Simulation summary

| Formula | Space group | System | Functional | Effective mass of electrons [mₑ] |
|---|---|---|---|---|
| ScLuO₃ | R3̄c | lattice fixed to that of YLuO₃ | DFT (PBEsol) | 0.60 |